r²SCAN gives Sc8GeTe4Se3 [R-3m, #166] a formation energy from the elements of -1.5 eV per atom.
r²SCAN predicts that RuRh2 [C2/m, #12] has a formation energy from the elements of 0.0 eV per atom.
r2SCAN+rVV10 gives BAsO3 [P-1, #2] a formation energy from the elements of -1.9 eV per atom.
r2SCAN+rVV10 predicts that C32H20N4 [P-1, #2] has a formation energy from the elements of 0.1 eV per atom.
r²SCAN predicts that VFe2AlB4 [Pmmm, #47] has a formation energy from the elements of -0.5 eV per atom.
r2SCAN+rVV10 predicts that C12H24AgI3S6 [C2/m, #12] has a formation energy from the elements of -0.1 eV per atom.
r²SCAN gives Sr2Ag3ZnGa4 [P-4m2, #115] a formation energy from the elements of -0.3 eV per atom.
r²SCAN gives NaLi3Zr2S6 [C2/m] a formation energy from the elements of -1.7 eV per atom.